Task: estimate the ωB97M-V//r2SCAN+rVV10 result for the reaction O-H* + ZrCp(NMe2)3 → O-Zr(C5H5)(NMe2)2* + HNMe2 (ZrCp(NMe2)3 = (cyclopentadienyl)tris(dimethylamido)zirconium) at a full inhibitor layer of aniline (bound by aniline + OH* → C6H6N* + H2O; 4.2 per nm²) on OH-terminated amorphous HfO₂ (6.7 OH nm⁻²) (1.19 nm² supercell) (remark: not checked against measurements; a surface atom is drawn up, over an unknown barrier; from a constrained structure, not a true saddle; one patch of a glass that a learned potential made).
Answer: ETS relative to the separated reactants 1.18 eV and activation barrier relative to the adsorbed state 2.04 eV

Task: estimate the HSE06-D3(BJ)//r2SCAN+rVV10 result for the reaction Ru(tmm)(CO)3 → Ru(tmm)(CO)2* + CO (Ru(tmm)(CO)3 = tricarbonyl(trimethylenemethane)ruthenium) at a full inhibitor layer of phenylphosphonic acid (bound by PhPO3H2 + OH* → PC6H6O3* + H2O; 3.4 per nm²), less one molecule per cell, on OH-terminated amorphous SiO₂ (4.1 OH nm⁻²) (1.45 nm² supercell) (remark: not checked against measurements; one patch of a glass that a learned potential made; the slab has a lower form).
Answer: reaction energy with the products still adsorbed, referenced to the separated reactants 1.92 eV

Q: What does transition-state theory on optB88-vdW//r2SCAN+rVV10 give for the reaction O-H* + Ru(PhEt)(Et-chd) → O-Ru(PhEt)(Et-chd·H)* (Ru(PhEt)(Et-chd) = (1-ethyl-1,4-cyclohexadiene)(ethylbenzene)ruthenium) on OH-terminated amorphous InGaZnO₄ (6.9 OH nm⁻²) (1.16 nm² periodic slab, gas held at 10 Pa) (remark: r2SCAN+rVV10 missed its lab check on sticking probabilities; a lower path may exist; crowded by its periodic images; one patch of a glass that a learned potential made; the slab has a lower form)?
A: The Arrhenius activation energy of the reaction from the adsorbed state at 250 °C is 1.00 eV, the log10 of the rate constant from the adsorbed state in s⁻¹ at 250 °C is 2.3, the log10 of the backward rate constant (s⁻¹) at 250 °C is 5.9 and the lg(rf / s⁻¹) per site, reverse reaction excluded, T = 250 °C is 0.2.

Task: estimate the transition-state theory on rev-vdW-DF2//r2SCAN+rVV10 result for the reaction HfCp(NMe2)3 → C11H22HfN3* + H* (by C-H scission; HfCp(NMe2)3 = (cyclopentadienyl)tris(dimethylamido)hafnium) at a full inhibitor layer of thiophene (bound by thiophene → C4H3S* + ½ H2; 4.7 per nm²), less one molecule per cell, on clean Cu(111) (1.48 nm² periodic slab, gas held at 10 Pa) (remark: not checked against measurements; a product has no bond to the surface, and might desorb; assumes that the H is carried off; with estimated vibrations).
Answer: log10 of the net rate per site in s⁻¹ at 150 °C, ignoring competing reactions -5.9, log10 of the net rate per site in s⁻¹ at 250 °C, ignoring competing reactions -5.3 and log10 of the net rate per site in s⁻¹ at 350 °C, ignoring competing reactions -4.8

Q: What does transition-state theory on r2SCAN+rVV10 give for the reaction O-H* + Ru(cymene)(chd) → O-Ru(chd)(cymene·H)* (Ru(cymene)(chd) = (1,3-cyclohexadiene)(p-cymene)ruthenium) on OH-terminated amorphous Ta₂O₅ (4.7 OH nm⁻²) (1.27 nm² periodic slab, gas held at 10 Pa) (remark: this method missed its lab check on sticking probabilities; a lower path may exist; one patch of a glass that a learned potential made; the product can fall back, so it assumes a further step that takes 1 s; the slab has a lower form; with estimated vibrations)?
A: The log10 of the net rate per site in s⁻¹ at 150 °C, ignoring competing reactions is -14.0, the log10 of the net rate per site in s⁻¹ at 250 °C, ignoring competing reactions is -13.4, the log10 of the net rate per site in s⁻¹ at 350 °C, ignoring competing reactions is -14.0 and the log10 of the net rate per site in s⁻¹ at 450 °C, ignoring competing reactions is -14.4.

Q: What does transition-state theory on r2SCAN+rVV10 give for tricarbonyl(trimethylenemethane)ruthenium adsorbed on a full inhibitor layer of butylsilane (bound by SiH3(nBu) → SiC4H11* + ½ H2; 5.6 per nm²) on pristine (100) surface of TiN (1.78 nm² periodic slab, gas held at 10 Pa) (remark: not checked against measurements; its electronic state is in doubt; with estimated vibrations)?
A: The log10 θeq of the intact molecule at 250 °C, neglecting reactions is -11.6.

Task: estimate the r2SCAN+rVV10 result for the reaction Ru(tmm)(CO)3 → Ru(tmm)(CO)2* + CO* (Ru(tmm)(CO)3 = tricarbonyl(trimethylenemethane)ruthenium) on pristine (110) surface of NiAl (0.92 nm² supercell).
Answer: partial charge of the reacting Ni atom at the transition state from Bader analysis -1.16 e, partial charge of the reacting Ru atom at the transition state from Bader analysis 0.38 e and partial charge of the reacting C atom at the transition state from Bader analysis 0.75 e

Task: estimate the transition-state theory on optB88-vdW//r2SCAN+rVV10 result for the reaction O-H* + WOCl4 → O-WOCl3* + HCl at a full inhibitor layer of aniline (bound by aniline + OH* → C6H6N* + H2O; 4.5 per nm²) on amorphous Al2O3 with 7.2 OH per nm² (1.11 nm² cell, gas at 10 Pa) (remark: not checked against measurements; from a constrained structure, not a true saddle; its electronic state is in doubt; one patch of a glass that a learned potential made; the slab has a lower form; with estimated vibrations).
Answer: log10 of the rate constant from the adsorbed state in s⁻¹ at 400 °C -19.2

Q: What does transition-state theory on HSE06-D3(BJ)//r2SCAN+rVV10 give for H2 adsorbed on Si(100)-(2×1), with one H on each dimer atom, carrying the product of Si-H* + Ru(dmpd)2 → Si-Ru(dmpd)* + Hdmpd (with further changes of bonds) (1.18 nm² periodic slab, gas held at 10 Pa) (remark: not checked against measurements; includes a rearrangement of the surface; the precursor's own reaction is doubtful)?
A: The log10 θeq of the intact molecule at 250 °C, neglecting reactions is -9.5.

Q: What does optB88-vdW//r2SCAN+rVV10 give for the reaction MoO2Br2 → MoO2Br* + Br* (with one of the surface's O pulled off it and onto the Mo in the product's settled form) on wurtzite CoO(0001) with 5.7 bridging OH per nm² (a model of cobalt's native oxide) (1.40 nm² cell) (remark: not checked against measurements; other bonds change too; this method nearly closes the oxide's gap)?
A: The ΔEr for forming the adsorbed products from the non-interacting reactants, with the surface annealed is -3.09 eV.

Q: What does RPBE//r2SCAN+rVV10 give for tricarbonyl(trimethylenemethane)ruthenium adsorbed on clean Ta(110) (1.23 nm² supercell) (remark: not checked against measurements; the adsorbed molecule has a nearly broken bond)?
A: The adsorption energy of the intact molecule, negative when bound is -4.53 eV.

Q: What does transition-state theory on HSE06-D3(BJ)//r2SCAN+rVV10 give for the reaction C4H12NOSi* + H* → C4H13NOSi at a full inhibitor layer of bis(dimethylamino)dimethylsilane (bound by SiMe2(NMe2)2 + H* → SiC4H12N* + C2H7N; 2.0 per nm²) on native oxide of molybdenum, modeled as amorphous MoO₃ with 4.1 OH per nm² (1.46 nm² supercell) (remark: r2SCAN+rVV10 missed its lab check on layers' densities and losses; one patch of a glass that a learned potential made)?
A: The Arrhenius activation energy Ea,f of the forward step, T = 250 °C is 1.73 eV and the log10 of the forward reaction rate constant in s⁻¹, T = 250 °C is -3.3.

Q: What does optB88-vdW//r2SCAN+rVV10 give for the reaction MoF6 → MoF4* + F* + F* at a full inhibitor layer of 3-hexyne (bound by hexyne → C6H9* + ½ H2; 3.3 per nm²) on clean Mo(110) (1.54 nm² supercell) (remark: not checked against measurements; other bonds change too; the inhibitors move aside, over an unknown barrier)?
A: The reaction energy with the products still adsorbed, referenced to the separated reactants is -0.98 eV.

Task: estimate the rev-vdW-DF2//r2SCAN+rVV10 result for a full inhibitor layer of 3-hexyne (bound by hexyne → C6H9* + ½ H2) on uncovered cubic TaN(100) in a distorted form (A = 1.54 nm², θ = 3.2 molecules nm⁻²) (remark: r2SCAN+rVV10 missed its lab check on layers' densities and losses; its electronic state is in doubt).
Answer: layer-averaged reaction energy per molecule -1.79 eV

Task: estimate the optB88-vdW//r2SCAN+rVV10 result for the reaction [C4H9O3P]H* + Hf(NMe2)4 → [C4H9O3P]Hf(NMe2)3* + HNMe2 (Hf(NMe2)4 = tetrakis(dimethylamido)hafnium) at a full inhibitor layer of butylphosphonic acid (bound by BuPO3H2 + OH* → PC4H10O3* + H2O; 1.4 per nm²), less one molecule per cell, on model native oxide of W: a-WO₃, 4.1 OH nm⁻² (1.46 nm² supercell) (remark: not checked against measurements; may be too low, as electrons probably enter the slab's coarsely sampled conduction band; one patch of a glass that a learned potential made).
Answer: ΔE_rxn (separated reactants → separated products) -1.89 eV

Task: estimate the transition-state theory on rev-vdW-DF2//r2SCAN+rVV10 result for tricarbonyl(trimethylenemethane)ruthenium adsorbed on a full inhibitor layer of acetylacetone (enol) (bound by Hacac + OH* → C5H7O2* + H2O; 2.5 per nm²) on disordered RuO2 layer on Ru(0001), with 3.8 OH per nm² (a model of ruthenium's native oxide) (1.57 nm² cell) (remark: not checked against measurements; its electronic state is in doubt; one patch of a glass that a learned potential made; with estimated vibrations).
Answer: Arrhenius desorption activation energy of the intact molecule at 250 °C 0.72 eV, base-10 logarithm of the rate constant for desorption of the intact molecule in s⁻¹ at 150 °C 9.0, base-10 logarithm of the rate constant for desorption of the intact molecule in s⁻¹ at 250 °C 10.7 and base-10 logarithm of the rate constant for desorption of the intact molecule in s⁻¹ at 350 °C 11.8

Q: What does transition-state theory on r2SCAN+rVV10 give for the reaction Ru(tmm)(CO)3 → Ru(tmm)(CO)2* + CO* (Ru(tmm)(CO)3 = tricarbonyl(trimethylenemethane)ruthenium) at a full inhibitor layer of butylsilane (bound by SiH3(nBu) → SiC4H10* + H2; 6.3 per nm²), less one molecule per cell, on clean Ru(0001) (1.57 nm² periodic slab, gas held at 10 Pa) (remark: not checked against measurements; a higher saddle may lie on the way; a spectator ligand has slipped on or left its metal; from a constrained structure, not a true saddle; other bonds change too; the inhibitors move aside, over an unknown barrier; the reference layer relaxed to a lower form; with estimated vibrations)?
A: The Arrhenius activation energy of the reaction from the adsorbed state at 250 °C is 2.54 eV, the log10 of the first-order pre-exponential factor for reaction of the adsorbed species in s⁻¹ at 250 °C is 12.5, the log10 of the rate constant from the adsorbed state in s⁻¹ at 250 °C is -12.0, the log10 of the backward rate constant (s⁻¹) at 250 °C is 10.1 and the lg(rf / s⁻¹) per site, reverse reaction excluded, T = 250 °C is -22.5.

Task: estimate the r2SCAN+rVV10 result for the reaction Hf(NEtMe)4 → Hf(NEtMe)3* + NEtMe* (with further changes of bonds; Hf(NEtMe)4 = tetrakis(ethylmethylamido)hafnium) on clean NiSi(010) facet (space group No. 62 in the Pnma setting, shortest lattice vector b) (2.26 nm² supercell) (remark: not checked against measurements; other bonds change too; the slab has a lower form).
Answer: ΔEr for forming the adsorbed products from the non-interacting reactants, with the surface annealed -2.29 eV

Q: What does rev-vdW-DF2//r2SCAN+rVV10 give for the reaction MoO2Cl2 → MoO2Cl2* (between the inhibitors) at a full inhibitor layer of butanethiol (bound by BuSH → C4H9S* + ½ H2; 6.1 per nm²), less one molecule per cell, on clean W(110) (1.48 nm² supercell) (remark: not checked against measurements; the adsorbed precursor is ionized, so this holds only at about one per cell; the inhibitors move aside, over an unknown barrier; the reference layer relaxed to a lower form; the top may be a constrained point on the way into the layer)?
A: The activation barrier relative to the adsorbed state is 0.32 eV.

Q: What does transition-state theory on ωB97M-V//r2SCAN+rVV10 give for the reaction Mo(CO)6 → Mo(CO)5* + CO on H-capped germanium (100)-(2×1) surface, one H on each atom of the dimers (1.28 nm² periodic slab, gas held at 10 Pa) (remark: r2SCAN+rVV10 missed its lab check on sticking probabilities)?
A: The log10 of the net rate per site in s⁻¹ at 150 °C, ignoring competing reactions is -9.1, the log10 of the net rate per site in s⁻¹ at 250 °C, ignoring competing reactions is -7.2, the log10 of the net rate per site in s⁻¹ at 350 °C, ignoring competing reactions is -5.8 and the log10 of the net rate per site in s⁻¹ at 450 °C, ignoring competing reactions is -4.9.

Q: What does transition-state theory on optB88-vdW//r2SCAN+rVV10 give for the reaction [C6H5N]H* + Ru(EtCp)2 → [C6H5N]Ru(EtCp)* + EtCpH (Ru(EtCp)2 = bis(ethylcyclopentadienyl)ruthenium) at a full inhibitor layer of aniline (bound by aniline + OH* → C6H6N* + H2O; 4.9 per nm²), less one molecule per cell, on hydroxylated wz-ZnO(0001) slab with a bridging OH surface density of 5.6 nm⁻² (1.44 nm² periodic slab, gas held at 10 Pa) (remark: not checked against measurements; from a constrained structure, not a true saddle; the final products' energy is unknown; the polar slab has an unscreened field; with estimated vibrations)?
A: The log10 of the net rate per site in s⁻¹ at 150 °C, ignoring competing reactions is -65.0, the log10 of the net rate per site in s⁻¹ at 250 °C, ignoring competing reactions is -52.7 and the log10 of the net rate per site in s⁻¹ at 350 °C, ignoring competing reactions is -44.4.

Q: What does optB88-vdW//r2SCAN+rVV10 give for tris(acetylacetonato)ruthenium adsorbed on clean C54-TiSi₂(001) (1.57 nm² supercell) (remark: not checked against measurements; crowded by its periodic images; the adsorbed molecule has a nearly broken bond; the slab has a lower form)?
A: The adsorption energy of the intact molecule, negative when bound is -6.59 eV.

Task: estimate the transition-state theory on r2SCAN+rVV10 (no better than guessing on published processes) result for the initial uptake of tricarbonyl(2,3-dimethylbutadiene)ruthenium with no inhibitor on pristine Ru(0001) vs. pristine amorphous Al₂O₃ (precursor partial pressure 10 Pa) (remark: this method missed its lab check on sticking probabilities; first steps on ideal surfaces, not a film's selectivity; one patch of a glass that a learned potential made; the limits are for a further step that takes 1 s or no time; this approach missed its lab check on selectivity; uptake on Ru(0001) may be too high).
Answer: lower limit of the decadic logarithm of the Ru(0001)/clean Al₂O₃ uptake rate ratio at 150 °C 0.0, lower limit of the decadic logarithm of the Ru(0001)/clean Al₂O₃ uptake rate ratio at 250 °C 0.3, lower limit of the decadic logarithm of the Ru(0001)/clean Al₂O₃ uptake rate ratio at 350 °C 1.0, upper-bound log10 uptake-rate ratio, Ru(0001) to bare Al₂O₃, at 150 °C 5.0, upper-bound log10 uptake-rate ratio, Ru(0001) to bare Al₂O₃, at 250 °C 6.2 and upper-bound log10 uptake-rate ratio, Ru(0001) to bare Al₂O₃, at 350 °C 6.1

Task: estimate the transition-state theory on r2SCAN+rVV10 result for tricarbonyl(trimethylenemethane)ruthenium adsorbed on a full inhibitor layer of pinacolborane (bound by HBpin + H* → BC6H12O2* + H2; 1.7 per nm²), less one molecule per cell, on a-Si₃N₄ with 4.3 NH₂/nm² and 4.3 NH/nm² (1.16 nm² periodic slab, gas held at 10 Pa) (remark: not checked against measurements; one patch of a glass that a learned potential made; the slab has a lower form; with estimated vibrations).
Answer: log10 θeq of the intact molecule at 250 °C, neglecting reactions -6.8